Calculations on a Zn atom (bonded to 4 O; 2.54 Å from the defect) at interstitial H (charge -1; as H on metal; nearest metals Zn at 1.6 Å, Zn at 1.7 Å, Zn at 2.5 Å, Zn at 2.9 Å and Zn at 3.1 Å) in InGaZnO4 in a low-density amorphous state at 5.53 g/cm³ with r2SCAN meta-GGA (remark: such values missed their lab check; a learned potential made the glass; usually not the lowest form at this charge; includes a lasting rearrangement of the glass; the sign means little, as η is near 1) yield a ⁶⁷Zn C_Q of -26.6 MHz and an asymmetry parameter η of the electric field gradient tensor of 0.92.
Calculations on the reaction [C3H4F3S]* + MoO2Cl2 → Cl* + [C3H4F3S]MoO2Cl at a full inhibitor layer of CF3C2H4SH (bound by CF3C2H4SH + OH* → C3H4SF3* + H2O; 2.7 per nm²), less one molecule per cell, on amorphous Al2O3 with 7.2 OH per 100 Å² of surface (A = 1.11 nm² per cell) with r2SCAN+rVV10 (remark: an unconfirmed saddle; one patch of a glass that a learned potential made; other bonds change too; the slab has a lower form) yield a Mo–S distance of the forming or breaking bond in the activated complex of 2.35 Å, a Cl–Al distance of the forming or breaking bond in the activated complex of 2.97 Å, a Mo–Cl distance of the forming or breaking bond in the activated complex of 2.71 Å and a S–Al distance of the forming or breaking bond in the activated complex of 3.74 Å.
With RPBE//r2SCAN+rVV10, we obtain for the reaction Hf-O-H* + TiCl4 → Hf-O-TiCl3* + HCl (next cycle's ligand exchange; following O-H* + HfCl4 → O-HfCl3* + HCl and then O-HfCl3* + H2O → O-HfCl2(OH)* + HCl and then O-HfCl2(OH)* + H2O → O-HfCl(OH)2* + HCl and then O-HfCl(OH)2* + H2O → O-Hf(OH)3* + HCl; the grafted Hf is bonded to one O and one OH of the surface) on alpha-cristobalite SiO2 (101) surface, single silanol coverage 4.9 /nm² (A = 1.63 nm² per surface cell) (remark: r2SCAN+rVV10 missed its lab check on barriers; a lower path may exist; other bonds change too) an activation energy relative to the initial point of the path of 1.04 eV, an energy of the transition state above the separated reactants of 0.79 eV, a barrier for the back reaction of the adsorbed products of 0.17 eV and an overall reaction barrier, maximum energy rise from any state to a subsequent state, including product desorption of 1.04 eV.
Calculations on Sn on Hf's site next to interstitial F in monoclinic HfO2 [P21/c] (charge -1, atom: F with 3 Hf at 2.13 to 2.66 Å and 7 O at 2.26 to 2.71 Å, part of the defect) with PBEsol ΔSCF on r2SCAN geometries (remark: such values missed their lab check, which had only other elements) yield a F 1s core-level shift with respect to F_O in the +1 charge state of -2.22 eV.
With optB88-vdW//rev-vdW-DF2, we obtain for the surface reaction cyclo[C(CH3)CH2CH2CH2CH](ads) → cyclo[C(CH3)CH2CH2CHCH](ads) + H(ads) on Ru(0001) (remark: not checked against measurements) a surface reaction energy ΔE, each adsorbate in its own cell of -0.37 eV.
With r2SCAN with HSE06 band edges, we obtain for Li on Si's site in GeSi3 [P-4m2] (an ordered alloy, on the 2g site with 2 Si + 2 Ge neighbours at a mean 2.38 Å) (remark: this method missed its lab check) a max. stable charge state q of 0.00 e.
With DFT (PBEsol), we obtain for silicon and titanium co-doped tetragonal-phase ZrO2 (P42/nmc), at 6.25% and 6.25% of cation sites, respectively (fully relaxed, single Zr28Si2Ti2O64 SQS) (remark: not checked against measurements; the tetragonal cell is distorted, and is tetragonal only on average; the cell is held, and may deform if free) an ε∞ (mean) of 5.54.
With r2SCAN+rVV10, we obtain for a MoSe2/WSe2/MoSe2 trilayer with AbA BaB AbA stacking (sites labeled bottom to top, uppercase for anions and lowercase for cations, strained to the same lattice parameter) (remark: not checked against measurements) an upward e⁻ transfer (layer 1 → layer 2) of -1.13 ×10¹² cm⁻² and an upward e⁻ transfer (layer 2 → layer 3) of 1.13 ×10¹² cm⁻².